compound  case  theory  remark  lg of the substrate-to-substrate uptake rate ratio, Ru(0001) divided by SiOCH, T = 150 °C  lg of the substrate-to-substrate uptake rate ratio, Ru(0001) divided by SiOCH, T = 250 °C  lg of the substrate-to-substrate uptake rate ratio, Ru(0001) divided by SiOCH, T = 350 °C
uncovered Ru(0001) compared with a SiOCH surrogate, methylated amorphous SiO$_{2}$ carrying 2.8 Si-bound CH$_{3}$ and 1.4 OH per nm²  initial uptake of bis(ethylcyclopentadienyl)ruthenium after the inhibitor bis(dimethylamino)dimethylsilane (100 Pa; a full layer wherever it stays), 10 Pa precursor partial pressure  transition-state theory on optB88-vdW//r2SCAN+rVV10 (no better than guessing on published processes)  r2SCAN+rVV10 missed its lab check on sticking probabilities; first steps on ideal surfaces, not a film's selectivity; one patch of a glass that a learned potential made; the slab may have a lower form; this approach missed its lab check on selectivity; uptake on Ru(0001) is rough; uptake on SiOCH may be too high  19.3  14.5  11.3